Computed values

ScSr4Ba (#38) by PET-OMat-S (machine-learned potential) → frequency of the lowest Γ-point optical mode (negative values denote imaginary frequencies) 41.81 cm^-1
rock-salt KBr (Fm-3m), +1.5% uniaxial strain along [111] by PBEsol → unit-cell edge length a 6.566 Å, density 2.793 g/cm^3, mean nearest-neighbor separation 3.283 Å, distance from bromine to the closest atom in its first coordination shell 3.283 Å, maximum distance from Br to its first-shell neighbors 3.283 Å, average transverse strain -0.523 % [expt.: unstrained KBr (cubic, Fm-3m): density 2.75 g/cm³ (specific gravity); unstrained KBr (rock salt, Fm-3m): a = 6.59 Å (single crystal, X-ray diffraction)]
Rh2TaMg (#225) by PBEsol → density 11.34 g/cm^3, mean nearest-neighbor separation 2.694 Å, unit-cell edge length a 6.221 Å, average of the 8 shortest interatomic distances from the Rh site 2.694 Å
Ag6ZnGa (P-6m2), at 6 GPa by r2SCAN+D3(BJ) → calculated E_gap 0.00 eV
Al6NbTi (#65) by OFR2 → density of states within about 0.4 eV of the Fermi energy 0.323 states/eV per atom
C38-type AlMnGe by PBEsol → magnetization M 0.59 μ_B/atom [expt.: saturation moment per atom 0.567 μB (Cu2Sb type)]
Sc2TaC2 (C2/c), -3% biaxial strain in the (001) plane by r2SCAN+SOC → cell volume per atom 13.9 A^3/atom
AuRb5O2Se (#123) by PBEsol → cell volume per atom 31.7 A^3/atom